First-principles data

When monoclinic (P21/c) ZrO2 with Al on 12.5% of the cation sites, Ti on 6.25% of the cation sites and compensating vacancies on 3.12% of the O sites (stress-free, one quasi-random Zr26Al4Ti2O62 cell) is calculated with r2SCAN+rVV10 (remark: not checked against measurements), the Hill bulk modulus, BH is 181 GPa and the isotropic aggregate shear modulus, (GV + GR)/2 is 74 GPa.
When the elementary step BH2* + * → BH* + H* on Ni(111) is calculated with harmonic transition-state theory on optB88-vdW//rev-vdW-DF2 (remark: the same calculation in rev-vdW-DF2 missed its lab check on barriers), the log10 of the forward rate coefficient in s⁻¹ at 200 °C is 12.2, the log10 of the forward rate coefficient in s⁻¹ at 300 °C is 12.4, the log10 of the forward rate coefficient in s⁻¹ at 400 °C is 12.5 and the log10 of the reverse rate coefficient in s⁻¹ per surface site at 300 °C, for unit coverages of the reacting species is 10.4.
When the etch step (*O)3SiF + HF(g) → (*O)2SiF2 + *OH (HF breaking the Si-O back bond, with a neighbouring group of the surface as the proton's relay) on a-SiO2 with 4.1 OH/nm² (initial bond lengths at one Si site: Si–F 1.58 Å, Si–O 1.60, 1.61, 1.63 Å, cell area 1.45 nm²) is calculated with RPBE//r2SCAN+rVV10 (remark: not checked against measurements; one patch of a glass that a learned potential made; one site of one small amorphous model; the reference surface relaxed to a lower form; the surface is metastable, as it has a lower form), the E_ads of the reactant prior to reaction (more negative = stronger binding) is -0.17 eV and the reaction energy from the separated reactants to the product is -1.37 eV.
We ran RPBE on 6-atom Co nucleus on a Pt(111) substrate (lowest-energy structure found, unreacted with the surface) (remark: the same calculation in r2SCAN+rVV10 missed its lab check) and found that its Eb/n relative to isolated adatoms (positive = attractive) is 0.36 eV, its ΔE for detaching one adatom to infinite separation on the surface is 0.52 eV, its E_form per atom (vs. bulk metal) is 0.57 eV, its energy released per atom on forming the adsorbed cluster from free gas-phase atoms (positive if exothermic) is 3.78 eV, its dissociation energy into adsorbed 4-atom and 2-atom clusters is 0.96 eV and its dissociation energy into adsorbed 3-atom and 3-atom clusters is 0.72 eV.
We ran transition-state theory on r2SCAN+rVV10 on the reaction SbH3(g) → SbH2* + H* (dissociative adsorption) at the two atoms of one dimer (bare Si and bare Si) on hydrogen-passivated (2×1) reconstruction of the silicon (001) surface, outside the reaction site (in-plane supercell area 2.36 nm²) (remark: this method missed its lab check on barriers) and found that its log10 of the rate in s⁻¹ per unoccupied site for gas-phase reactant at 1 Torr crossing the barrier at 600 °C is 4.4, its log10 of the rate in s⁻¹ per unoccupied site for gas-phase reactant at 1 Torr crossing the barrier at 800 °C is 4.2, its log10 of the rate in s⁻¹ per unoccupied site for gas-phase reactant at 1 Torr crossing the barrier at 1000 °C is 4.0, its log10 k (s⁻¹) for barrier crossing from the adsorbed state, 400 °C is 10.2, its log10 k (s⁻¹) for barrier crossing from the adsorbed state, 600 °C is 10.8 and its log10 k (s⁻¹) for barrier crossing from the adsorbed state, 800 °C is 11.2.
We ran RPBE on r2SCAN geometries on the Rh_{Ni} defect in NiAl (Pm-3m, #221) (rich limits from the elemental reference phases or the onset of spontaneous vacancy formation, neglecting secondary compound phases) (remark: not checked against measurements) and found that its heat of solution of bulk rhodium at the Ni-rich limit is -0.63 eV and its heat of solution of bulk rhodium at the Al-rich limit is -1.67 eV.
We ran r2SCAN+rVV10 on Mo(110)-(2×1)-O (0.5 ML, threefold hollow sites) after adsorption of 10.7 F atoms/nm² (1.12 nm² slab cell) (remark: a rebuilt layer, which a real surface needn't reach; from a provisional projection) and found that its mean ICOHP of the intact back bonds to Mo, O before the modification (surface Mo bonded to 1 F of the added atoms) is -2.41 eV and its mean ICOHP of the intact back bonds to Mo, O after the modification (surface Mo bonded to 1 F of the added atoms) is -2.30 eV.
When adsorbed SOCl2 on β-Si3N4(0001) with surface densities of 6.0 nm⁻² NH2 and 6.0 nm⁻² NH (not dissociated, surface concentration 0.67E14 cm-2) is calculated with r2SCAN+rVV10 (remark: not checked against measurements), the energy of adsorption, negative when adsorption is favorable is -0.82 eV.
When an added hydrogen atom in amorphous Ta36Si14N50 (mean over cells, at the highest saddle of the easiest endless path) is calculated with DFT-r2SCAN (remark: a learned potential made the glass), the distance from H to the nearest host atom is 1.45 Å and the coordination number of H is 2.3.
When gaseous SiH(NHtBu)2 (name: bis(tert-butylamido)hydridosilicon) is calculated with ωB97M-V//ωB97X-D3(BJ) (remark: not checked against measurements), the vertical ionization energy is 6.54 eV, the ionization energy (adiabatic) is 5.10 eV, the vertical electron affinity is 0.27 eV, the AEA is 1.10 eV and the vertical detachment energy of the anion is 1.72 eV.
When the P_{i} defect in romarchite (SnO) is calculated with r2SCAN+rVV10 with HSE06 band edges + a hydrogenic model with r2SCAN's band mass (remark: an unsure finite-size correction; a lower state may be missing; this method missed its lab check), the ε(0/1-) − Ev is 0.11 eV and the Ec − ε(0/1-) is 0.16 eV.
When the Al_{Zr} defect in monoclinic ZrO2 (charge +1, spin 1, about C1 symmetry, nucleus: O with 3 Zr at 2.05 to 2.17 Å, 4.71 Å from the atom with the most spin) is calculated with DFT-HSE06 (remark: a lower, rearranged state exists), the a_iso(¹⁷O) is -5.00 MHz, the ¹⁷O dipolar hyperfine coupling T (A∥ = a_iso + 2T) is -5.62 MHz, the ¹⁷O quadrupolar coupling constant CQ is -0.63 MHz, the asymmetry parameter of the electric-field-gradient (EFG) tensor is 0.89, the site spin magnetisation (Voronoi-cell integration) is 0.065 electrons and the net s-electron spin within the atom's projector augmented-wave sphere is 0.002 electrons.